1. monoclinic K2SrUCl8 (space group P2/m): r2SCAN+U distance to the convex hull 70 meV atom⁻¹, density 2.76 g/cm³
2. rhombohedral Ni2ScTaO6 (space group R3): r2SCAN+U shifted to the HSE06 gap refractive index for 589 nm light polarised normal to the c axis 2.15, index of refraction along c at a wavelength of 589 nm 2.12
3. rhombohedral Sr4AuBi2 (space group R-3m): r2SCAN+rVV10 absorption cross section per particle volume (C_abs/V) for a small sphere immersed in water, 400 to 700 nm 10 μm²/μm³, absorption cross section per particle volume (C_abs/V) for a small sphere immersed in water, 700 to 1350 nm 7.0 μm²/μm³
4. orthorhombic CsH2Te (space group Cmcm): r2SCAN+rVV10 electronic DOS at the Fermi energy 0.088 per eV per atom
5. monoclinic YCoGa (space group C2/m): r²SCAN V_zz at the Y nucleus -4.52 ×10²¹ V/m², yttrium electric field gradient (EFG) asymmetry parameter 0.25, V_zz at the Co nucleus 3.38 ×10²¹ V/m², cobalt electric field gradient (EFG) asymmetry parameter 0.25, Co NQCC (absolute value) 34.4 MHz, highest nuclear quadrupole resonance frequency of cobalt 7.31 MHz
6. LiNpBr5 (space group C2/c): r2SCAN+U V_zz at the Li nucleus -0.023 ×10²¹ V/m², lithium electric field gradient (EFG) asymmetry parameter 0.65, Li NQCC (absolute value) 0.022 MHz, highest nuclear quadrupole resonance frequency of lithium 0.012 MHz
7. tetragonal Mn2O2Se (space group I4/mmm): r²SCAN imaginary part of the dielectric constant due to interband transitions at 3 eV 2.1, imaginary part of the dielectric constant due to interband transitions at 5 eV 3.4
8. orthorhombic Sr2CaPt (space group Cmcm): r2SCAN+rVV10 imaginary part of the dielectric constant due to interband transitions at 3 eV 3.9, imaginary part of the dielectric constant due to interband transitions at 5 eV 3.7
9. BaAu2(SO4)4 (space group C2/m): r2SCAN shifted to the HSE06 gap refractive index n at 21° from [100] (λ = 589 nm) 1.63, refractive index at 589 nm at 44° to the c axis 1.88, index of refraction for b-polarized light (589 nm) 1.95
10. tetragonal TlCu2Te2 (space group I4/mmm): r²SCAN occupation n_6s per Tl atom 1.9, Tl 6s-band center vs. E_F (occupied states) -5.55 eV, occupation n_6p per Tl atom 1.0, occupation n_3d per Cu atom 9.8, Cu 3d-band center vs. E_F (occupied states) -2.71 eV, occupation n_5s per Te atom 1.8
11. monoclinic RaCmF5 (space group C2/c): r2SCAN shifted to the HSE06 gap refractive index in the long-wavelength limit 1.58, clamped-ion dielectric permittivity ε(∞) 2.50, n at 589 nm 1.59, long-wavelength birefringence 0.013, birefringence at a wavelength of 589 nm 0.013, Abbe's number 95
12. MgTiF6 (space group R-3): r²SCAN NN Ti–F separation 1.87 angstrom, NN Mg–F separation 1.98 angstrom